r2SCAN+rVV10 run on cubic TaMnTe in F-43m, (2 1 1) surface, no spin (remark: may be polar) finished: E_surf = 2.21 J/m2
DFT (r2SCAN) run on BeB2S4 in I-4 finished: net magnetization = 0.00 μB per atom